{"compound": "C10H11ClN3O4P", "space_group": "P-1", "method": "r²SCAN+rVV10", "splitting of the top two valence bands [eV]": 0.06}
{"compound": "KNb3O6(SeO3)2", "space_group": "Pbcm", "method": "r2SCAN", "splitting of the top two valence bands [eV]": 0.00}
{"compound": "C2O2Cl2", "space_group": "Pbca", "method": "r²SCAN+rVV10", "splitting of the top two valence bands [eV]": 0.00}
{"compound": "Fr4PtS", "space_group": "P4/mmm", "method": "r2SCAN", "splitting of the top two valence bands [eV]": 0.00}
{"compound": "Na2BO2(OH)", "space_group": "Pnma", "method": "r2SCAN", "splitting of the top two valence bands [eV]": 0.00}
{"compound": "LiThF5", "space_group": "I41/a", "method": "r2SCAN", "splitting of the top two valence bands [eV]": 0.00}
{"compound": "La3O4Br", "space_group": "Cmcm", "method": "r2SCAN", "splitting of the top two valence bands [eV]": 0.00}
{"compound": "Cd(CH4N2S)2(SCN)2", "space_group": "P-1", "method": "r²SCAN+rVV10", "splitting of the top two valence bands [eV]": 0.01}
{"compound": "CdF2·2H2O", "space_group": "C2/m", "method": "r²SCAN+rVV10", "splitting of the top two valence bands [eV]": 0.44}
{"compound": "AgAsO3", "space_group": "R-3", "method": "r2SCAN", "splitting of the top two valence bands [eV]": 0.00}
{"compound": "NaInBr3", "space_group": "R3", "method": "r²SCAN+rVV10", "splitting of the top two valence bands [eV]": 1.39}
{"compound": "CaIn2S4", "space_group": "Cmcm", "method": "r2SCAN", "splitting of the top two valence bands [eV]": 0.00}
{"compound": "Rb2Ga2As2O", "space_group": "C2/m", "method": "r²SCAN+rVV10", "splitting of the top two valence bands [eV]": 0.01}
{"compound": "Li3VO4·6H2O", "space_group": "R3", "method": "r2SCAN", "splitting of the top two valence bands [eV]": 0.00}
{"compound": "Ba2WO3F4", "space_group": "Cc", "method": "r2SCAN", "splitting of the top two valence bands [eV]": 0.00}
{"compound": "Ba3P3O10Br", "space_group": "P212121", "method": "r2SCAN", "splitting of the top two valence bands [eV]": 0.00}
{"compound": "K2CuBr5", "space_group": "I4mm", "method": "r²SCAN+rVV10", "splitting of the top two valence bands [eV]": 0.03}
{"compound": "Li2BaHfCl8", "space_group": "C2/m", "method": "r²SCAN+rVV10", "splitting of the top two valence bands [eV]": 0.06}
{"compound": "CuInAt4", "space_group": "I-4", "method": "r²SCAN+rVV10", "splitting of the top two valence bands [eV]": 0.00}
{"compound": "Cs2CaSnCl6", "space_group": "Fm-3m", "method": "r²SCAN+rVV10", "splitting of the top two valence bands [eV]": 1.65}
{"compound": "InGaTe3", "space_group": "P2_1/c", "method": "r²SCAN+rVV10", "splitting of the top two valence bands [eV]": 0.00}
{"compound": "RbBiSiS4", "space_group": "P2_1/c", "method": "r²SCAN+rVV10", "splitting of the top two valence bands [eV]": 0.00}
{"compound": "Mg2(PO4)(OH)", "space_group": "Pnma", "method": "r2SCAN", "splitting of the top two valence bands [eV]": 0.00}
{"compound": "C5H8N2O2", "space_group": "Pnma", "method": "r²SCAN+rVV10", "splitting of the top two valence bands [eV]": 0.00}